Calculated properties

Formula  Space group  Method  Remark  ΔH_mix relative to BaAlP2O8 (P-3m1) and BaAlAs2O8 (P-3m1) [meV per atom]
BaAlAsPO8  P3m1  GGA-PBEsol  doubtful: the cell and its end members may not have kept one structure  11.29